Computed values

| Compound | Symmetry | Method | Calculated smallest direct gap [eV] |
|---|---|---|---|
| Zn3GaAlO6 | R3m | HSE06 | 3.08 |